1. Mn2TiS4 [C2/m]: HSE06 calculated energy band gap 0.00 eV
2. pyrite-type PbO<sub>2</sub>, Rh<sub>Pb</sub> center, 1 in 8: r2SCAN+rVV10 substitution energy E<sub>sub</sub> 1.01 eV
3. WCr<sub>4</sub>Ga [F-43m], Pb<sub>Ga</sub> center, 1 in 4: PET-OMat-S (machine-learned potential) substitution energy E<sub>sub</sub> 2.13 eV
4. Ti<sub>5</sub>Co [P6<sub>3</sub>/mmc], V<sub>Co</sub><sup>0</sup> center, 36-atom cell: LDA (remark: doubtful: the average over energy may be far from the value at the Fermi level itself, and can even change the other way) N(E) within ~0.4 eV of E<sub>F</sub> 1.281 states/eV per atom
5. Sc<sub>4</sub>RhPd<sub>2</sub>Au [R-3m], (10-10) surface, 6.7 Å film: PBEsol N(E) within ~0.2 eV of E<sub>F</sub> 0.739 states/eV per atom
6. ordered Ta<sub>0.5</sub>Nb<sub>0.5</sub>Ge<sub>2</sub> [C2/m], (010) surface, 10.1 Å film: HSE06 N(E) within ~0.2 eV of E<sub>F</sub> 0.368 states/eV per atom
7. TiW<sub>2</sub>Mn [F-43m], Cr<sub>Mn</sub> center, 1 in 8: PET-OMat-S (machine-learned potential) substitution energy E<sub>sub</sub> 0.31 eV
8. Sr4AlGaTe8 [Pm]: PET-OMAD-S (machine-learned potential) heat of formation -1.07 eV/atom